Calculated properties

crystal & system & theory & remark & E_seg at the most stable segregation site, relative to a substitutional site in bulk RhAl (negative if bound) [eV] \\
\hline
RhAl (CsCl prototype), Σ5 (310)[001] symmetric tilt GB, Ni on Al site & one solute atom per 0.84 nm² & DFT (r2SCAN) & not checked against measurements & -0.35 \\